DFT-PBEsol gives AlN (wurtzite), Zn content 12.5% and W content 4.17% of cation sites (0 GPa, Al40Zn6W2N48 quasirandom supercell, single configuration) a basal-plane static dielectric constant at fixed strain of 9.58 and a static dielectric tensor component ε33 at fixed strain of 12.03.